Simulation summary

r²SCAN gives the (100) surface of Sr4LaPt2 [C2/c, monoclinic] a vacuum work function of 2.50 eV.